Computed values

r2SCAN ΔSCF on r2SCAN+rVV10 geometries predicts that a Hf atom (in C7H12HfNO; bonded to N, O and 5 C, and to 2 O of the surface) of the adsorbed product of the step O-Hf(C5H5)(NMe2)2* + H2O → O-Hf(C5H5)(NMe2)(OH)* + HNMe2 (earlier: HfCp(NMe2)3 binds at O-H and loses NMe2 as HNMe2) on amorphous HfO2 with 6.7 OH per nm² (coverage 0.84 per nm²) (remark: not checked against measurements; one small patch, and a learned potential made the glass; the product may have lower forms; less sure for a transition metal in a compound) has a Hf 4f7/2 binding energy shift with respect to Hf coordinated by 3 N and 5 C in gas-phase CpHf(NMe2)3 of -0.05 eV, an initial-state part of the Hf 4f7/2 shift (relative to Hf bonded to 3 N and 5 C in gaseous HfCp(NMe2)3) of 0.61 eV and a final-state (screening) part of the Hf 4f7/2 shift (relative to Hf bonded to 3 N and 5 C in gaseous HfCp(NMe2)3) of -0.66 eV.